Computed values

Calculations on the etch step Cl2(g) → Cl (on 1 O and 1 Zn) + Cl (on 2 Zn), with the surface's Zn-O formed, and Zn-O parted (Cl2 breaking its Cl-Cl bond) on adsorbate-free wurtzite-type ZnO(10-10) (cell area 1.34 nm²) with r2SCAN+rVV10 yield a scissile Cl–Cl bond length in the transition-state geometry of 2.91 Å.